crystal  space group  case  method  remark  result
GaCa₂Sr  P4/mmm  -  PET-OMat-S (machine-learned potential)  -  isotropic shear modulus μ (Hill approximation) 13.40 GPa; Young's modulus E in the Hill approximation 33.37 GPa; second-order elastic constant C11 40.99 GPa; second-order elastic constant C12 15.95 GPa; second-order elastic constant C13 12.73 GPa; second-order elastic constant C33 33.00 GPa
Pb2SnS3  Imm2  (100) surface, 8.3 Å film  SCAN  doubtful: it includes the strain energy of another functional's geometry  surface energy σ 0.27 J m-2
(010) HgCd₄S₄Se surface  Imm2  4.2 Å thick layer  DFT-r2SCAN  -  ionisation energy 5.82 eV
Ga₂Zn₂CaBa  P-3m1  -  DFT-r2SCAN  -  lattice constant a 4.578 Å; c lattice constant 8.009 Å